Calculated properties

## MoBe$_4$O$_3$N$_2$ (#31)
r²SCAN results
mass density: 4.39 g/cm3
cohesive energy of the solid: 5.96 eV per atom

## ordered Hf$_{0.75}$Zr$_{0.25}$ (#160)
r²SCAN results
mass density: 11.45 g/cm3
cohesive energy of the solid: 6.14 eV per atom
density of states at the Fermi energy: 1.13 per eV per atom

## V$_2$LiO$_4$ spinel
r²SCAN results
mass density: 4.15 g/cm3
energy above the convex hull of competing phases: 12 meV per atom
cohesive energy of the solid: 5.80 eV per atom
density of states at the Fermi energy: 0.15 per eV per atom

## K$_2$MnB$_2$O$_6$ (#166)
r²SCAN results
mass density: 3.33 g/cm3
energy above the convex hull of competing phases: 71 meV per atom
cohesive energy of the solid: 5.41 eV per atom